First-principles data

Ba1 O3 Sr3 (R3m, rhombohedral) / MACE-MPA-0 (machine-learned potential) / bulk modulus 28 GPa
Bi1 Ni12 Sn3 (P4/mmm, tetragonal) / PBEsol / bulk modulus 184 GPa
La2 O1 S2 (Cmc21, orthorhombic) / PBEsol / bulk modulus 81 GPa
Mo1 Ta6 W5 (Immm, orthorhombic) / EAM (force field) / bulk modulus 238 GPa
Ga1 P1 Se2 Te2 (P1, triclinic) / PBEsol / bulk modulus 21 GPa
Ag1 Pt5 Rh3 (Fmm2, orthorhombic) / PBEsol / bulk modulus 264 GPa
Sn3Ge2S5Se5 (Cm) / rVV10 / bulk modulus 36 GPa
Mg2Cd2Zn2Se5S (C2) / PBEsol / bulk modulus 56 GPa
Cu1 Pt9 Zn2 (P4/mmm, tetragonal) / HSE06 / bulk modulus 235 GPa
Mo1 Re1 S4 (Pm, monoclinic) / rVV10 / bulk modulus 55 GPa
Bi1 Ge1 Te2 Y4 (P2/m, monoclinic) / r²SCAN / bulk modulus 62 GPa
Hf1 S4 W1 (C2/m, monoclinic) / rVV10 / bulk modulus 45 GPa
Fe4 Hf5 Mn1 (P4/mmm, tetragonal) / PBEsol / bulk modulus 184 GPa
Hf3 P5 Ti1 (Cm, monoclinic) / PET-MAD-S 1.6 (machine-learned potential) / bulk modulus 108 GPa
Ge2 Hf3 Si1 Ti3 (P-62m, hexagonal) / PET-OMat-S (machine-learned potential) / bulk modulus 136 GPa
Rh12Ti3Al (Fmm2) / PET-MAD-S 1.6 (machine-learned potential) / bulk modulus 218 GPa